## NaCa2AsO in P4/mmm
r²SCAN results
volume per atom: 19.4 Å³ per atom

## Li4Hf3S8 in R-3m
r²SCAN results
Li–S nearest-neighbor distance: 2.40 angstrom
Hf–S nearest-neighbor distance: 2.54 angstrom
NN Li–Li separation: 2.60 angstrom

## Y4CI5 in C2/m
r²SCAN+rVV10 results
ΔHf: -1.32 eV atom⁻¹

## Zr6InSb2 in P-62m
r²SCAN results
width of the hyperbolic region: 0.00 eV
average interband ε₂ between 800 and 2500 nm: 33

## La3Rh2In4 in P-6
r²SCAN results
Rh–In nearest-neighbor distance: 2.81 angstrom
La–Rh nearest-neighbor distance: 3.01 angstrom
NN In–In separation: 3.08 angstrom

## Y2Ni3Ga4Al in P-4m2
r²SCAN results
Ga 4p orbital occupancy per atom: 2.4
Ga 4p-band center vs. EF (occupied states): -2.95 eV
Al 3p orbital occupancy per atom: 2.2
Al 3p-band center vs. EF (occupied states): -3.71 eV

## RbGaThBr6 in P-31c
r²SCAN+rVV10 results
average Bader volume of Rb: 29.6 Å^3
average Bader volume of Ga: 24.0 Å^3
average Bader volume of Th: 21.4 Å^3
average Bader volume of Br: 44.0 Å^3

## LaAsS in Pnma
HSE06 results
calculated electronic band gap: 0.00 eV